Computed values

## orthorhombic cadmium diphosphide
DD-RSH-CAM with spin-orbit coupling results
calculated smallest vertical gap relative to the band gap Eg, both from DD-RSH-CAM: 0.38 eV